## alpha-sodium aluminate (R-3m), -2.4% biaxial strain in the (0001) plane
GLLB-SC results
remark: doubtful
directionally averaged hole effective mass (harmonic mean): 1.181 mₑ

## CsAsF6 (cesium hexafluoroarsenate) (R-3), on the lattice of RbAsF6
r²SCAN results
remark: doubtful
directionally averaged hole effective mass (harmonic mean): 9.323 mₑ

## Ga4Se3S (P3m1), +2% biaxial strain in the (0001) plane
optB86b-vdW results
directionally averaged hole effective mass (harmonic mean): 0.176 mₑ

## Cd5SSe4 (I-4m2)
GGA-PBEsol results
directionally averaged hole effective mass (harmonic mean): 0.157 mₑ

## anticotunnite sodium sulfide
GGA-PBEsol results
directionally averaged hole effective mass (harmonic mean): 0.717 mₑ

## SnSiO4 (P2_12_12)
PBEsol+D3 results
remark: doubtful
directionally averaged hole effective mass (harmonic mean): 2.109 mₑ

## NiTa2O6 (nickel tantalate) (P-1), +1% biaxial strain in the (001) plane
GGA-PBEsol results
remark: doubtful
directionally averaged hole effective mass (harmonic mean): 4.183 mₑ

## ScGaO3 (R32), on the lattice of InGaO3
revPBE results
remark: doubtful
directionally averaged hole effective mass (harmonic mean): 1.192 mₑ